{"formula": "monoclinic Nb2O5 (100) with a hexagonal Sr (0001) overlayer", "xc": "r2SCAN+rVV10", "remark": "this method failed a lab check: work of separation", "work of separation [J/m²]": 2.09}
{"formula": "interface of GaSb with In0.6875Al0.3125As0.5Sb0.5, strained to GaSb (001)", "xc": "HSE06+SOC", "electron barrier from the first layer into the second [eV]": -0.235, "hole barrier from the first layer into the second [eV]": 0.320, "calculated first layer's gap [eV]": 0.589, "calculated second layer's gap [eV]": 0.674}
{"formula": "cubic Si (111) with a cubic YAg (111) overlayer", "xc": "r2SCAN+rVV10", "shortest distance across [Å]": 2.77, "interface dipole [eV]": -1.79}
{"formula": "Fm-3m AgBr(100) on Pm-3m BaSnO3(100)", "xc": "r2SCAN+rVV10 with HSE06 band edges", "valence offset (film less substrate) [eV]": 1.79, "conduction offset (film less substrate) [eV]": 1.15}
{"formula": "4H SiC (10-10) with a cubic CoCr2O4 (111) overlayer", "xc": "r2SCAN+rVV10", "work of separation [J/m²]": 2.63, "shortest distance across [Å]": 1.56, "interface dipole [eV]": -0.482}
{"formula": "cubic TiN (100) with a cubic YPt2 (110) overlayer", "xc": "r2SCAN+rVV10", "work of separation [J/m²]": 1.90, "shortest distance across [Å]": 2.18, "contact potential [eV]": 1.66}
{"formula": "Au (111)/A-type sesquioxide-structured La2O3 (0001) interface", "xc": "r2SCAN+rVV10 with HSE06 band edges", "electron barrier [eV]": 3.07}
{"formula": "monoclinic ScNbO4 (010) with a cubic NbN (100) overlayer", "xc": "r2SCAN+rVV10", "remark": "this method failed a lab check: work of separation", "work of separation [J/m²]": 1.47}
{"formula": "tetragonal SrCu2O2", "sg": "#141", "experimental value": "band gap = 3.2 eV (p-type), optical gap = 3.3 eV (tetragonal, direct, approximate)", "xc": "HSE06", "calculated least direct gap [eV]": 3.19, "calculated band gap with spin-orbit coupling [eV]": 3.14}
{"formula": "cubic KCl (100) with a hexagonal Ti2AlN (10-10) overlayer", "xc": "r2SCAN+rVV10", "shortest distance across [Å]": 2.71, "interface dipole [eV]": 2.34}
{"formula": "NiSi–Ge (001) interface", "xc": "r2SCAN with HSE06 band edges", "electron barrier [eV]": 0.577, "hole barrier [eV]": 0.0754}
{"formula": "cubic ZrO2 (110)/monoclinic Nb2O5 (100)", "xc": "r2SCAN+rVV10 with HSE06 band edges", "valence offset (film less substrate) [eV]": -0.174, "conduction offset (film less substrate) [eV]": 0.715}